Computed values

According to RPBE, a (110)-oriented WSiO4 surface (I41md, tetragonal) (thickness t = 8.7 Å) (remark: doubtful: it includes the strain energy of another functional's geometry) has a surface energy per unit area of -0.05 J/m2. At the MS2 level, Na2RuO3 (C2/m, monoclinic) shows a magnetic moment of 0.33 Bohr magnetons per atom.